| Compound | Space group | System | Functional | Remark | Calculated Eg^dir [eV] |
|---|---|---|---|---|---|
| RbK2Bi | P-6m2 | (11-20) face, 9.3 Å film | HISS+SOC | doubtful: the gap is so narrow that the bands may be crossed or inverted | 0.116 |